Q: What does PBEsol give for a (110)-oriented surface of Co4NiPt5 [P4/mmm] (5.7 Å slab)?
A: The density of states N(E) averaged over approximately EF ± 0.2 eV is 1.613 states/eV per atom, the spin polarization near EF is -56.12 % and the largest single-site spin moment (m_max) is 2.068 μB.

Q: What does r2SCAN give for a (110)-oriented surface of C2N2Nb3Zr [P4/mmm] (6.7 Å slab) (remark: doubtful)?
A: The density of states N(E) averaged over approximately EF ± 0.2 eV is 0.375 states/eV per atom.

Q: What does r2SCAN give for a (100)-oriented surface of Pd2PuSi2 [I4/mmm] (4.0 Å slab) (remark: not the ground state)?
A: The density of states N(E) averaged over approximately EF ± 0.2 eV is 0.911 states/eV per atom, the spin polarization near EF is 15.66 % and the largest single-site spin moment (m_max) is 5.283 μB.

Task: estimate the LDA result for a (010)-oriented surface of AlPd2Sr [Pmmn] (10.3 Å slab) (remark: doubtful).
Answer: density of states N(E) averaged over approximately EF ± 0.2 eV 0.374 states/eV per atom

Task: estimate the r2SCAN result for a (100) surface slab of Mo4Zr (~7 Å thick ({210} of the parent cubic lattice), outermost Mo replaced by Cr) (remark: doubtful).
Answer: density of states N(E) averaged over approximately EF ± 0.2 eV 0.994 states/eV per atom

Task: estimate the PBEsol result for a (110)-oriented surface of AgAlCoTi [P4mm] (4.0 Å slab) (remark: doubtful).
Answer: density of states N(E) averaged over approximately EF ± 0.2 eV 0.931 states/eV per atom

Task: estimate the PBEsol result for the (010) surface of IrF4 [Fdd2] (16.7 Å film).
Answer: density of states N(E) averaged over approximately EF ± 0.2 eV 0.486 states/eV per atom, spin polarization near EF -92.56 % and largest single-site spin moment (m_max) 1.323 μB

Q: What does TASK give for CrMo [Cmmm]?
A: The density of states N(E) averaged over approximately EF ± 0.2 eV is 0.657 states/eV per atom and the average Fermi velocity is 6.348 10⁵ m/s.

Q: What does MVS give for a (110)-oriented surface of MgScZr2 [P4mm] (6.7 Å slab)?
A: The density of states N(E) averaged over approximately EF ± 0.2 eV is 1.193 states/eV per atom.

Q: What does optB88-vdW give for a (11-20)-oriented surface of Co2Cu4NiPt [P3m1] (5.1 Å slab)?
A: The density of states N(E) averaged over approximately EF ± 0.2 eV is 0.990 states/eV per atom, the spin polarization near EF is -65.26 % and the largest single-site spin moment (m_max) is 1.855 μB.

Q: What does PBEsol give for a (010)-oriented surface of La3Ni4Si2 [C2/m] (6.0 Å slab)?
A: The density of states N(E) averaged over approximately EF ± 0.2 eV is 0.986 states/eV per atom.

Q: What does TM give for AgTeF6 [Fm-3m]?
A: The density of states N(E) averaged over approximately EF ± 0.2 eV is 0.173 states/eV per atom.

Q: What does PBEsol give for a (100)-oriented surface of Cu2La3Ni7 [C2/m] (4.1 Å slab) (remark: doubtful: the average over energy may be far from the value at the Fermi level itself, and can even change the other way)?
A: The density of states N(E) averaged over approximately EF ± 0.2 eV is 0.896 states/eV per atom.

Task: estimate the HISS result for a (110)-oriented surface of HfPd4Zn5 [P4/mmm] (8.7 Å slab).
Answer: density of states N(E) averaged over approximately EF ± 0.2 eV 0.399 states/eV per atom

Q: What does PBEsol give for the (010) surface of Y6BS5 [C2/m] (11.6 Å film)?
A: The density of states N(E) averaged over approximately EF ± 0.2 eV is 0.445 states/eV per atom.

Q: What does r²SCAN+SOC give for a (100)-oriented surface of Nb5Ta4 [I4/mmm] (19.7 Å slab)?
A: The density of states N(E) averaged over approximately EF ± 0.2 eV is 1.038 states/eV per atom.

Task: estimate the PBEsol result for the (110) surface of Zr4TiN5 [I4/m] (10.0 Å film).
Answer: density of states N(E) averaged over approximately EF ± 0.2 eV 0.375 states/eV per atom

Task: estimate the vdW-DF-C09 result for a (001) film of VFe2Pt2 (about 8 Å thick ({110} on the underlying tetragonal axes), with Ir for the outermost Pt) (remark: doubtful).
Answer: density of states N(E) averaged over approximately EF ± 0.2 eV 1.217 states/eV per atom, spin polarization near EF -27.46 % and largest single-site spin moment (m_max) 2.702 μB

Q: What does r²SCAN+rVV10 give for the (001) surface of ScHfNi [Pnma] (3.8 Å film)?
A: The density of states N(E) averaged over approximately EF ± 0.2 eV is 1.267 states/eV per atom.

Task: estimate the r2SCAN result for MnPt7Si2 [I4/mmm] (remark: not the ground state).
Answer: density of states N(E) averaged over approximately EF ± 0.2 eV 0.406 states/eV per atom, spin polarization near EF -6.35 % and largest single-site spin moment (m_max) 4.241 μB

Task: estimate the LDA result for Cu2Ge [P4/nmm].
Answer: density of states N(E) averaged over approximately EF ± 0.2 eV 0.345 states/eV per atom

Task: estimate the HSE12s result for the (100) surface of Ni4Cu3 [I4/mmm] (4.9 Å film).
Answer: density of states N(E) averaged over approximately EF ± 0.2 eV 0.310 states/eV per atom, spin polarization near EF -7.71 % and largest single-site spin moment (m_max) 1.035 μB

Task: estimate the r2SCAN result for Ba2CaSr6 [C2/m].
Answer: density of states N(E) averaged over approximately EF ± 0.2 eV 1.289 states/eV per atom

Q: What does PBEsol give for a (110)-oriented surface of Ag5Sc4Zr [P4/mmm] (7.1 Å slab)?
A: The density of states N(E) averaged over approximately EF ± 0.2 eV is 1.245 states/eV per atom.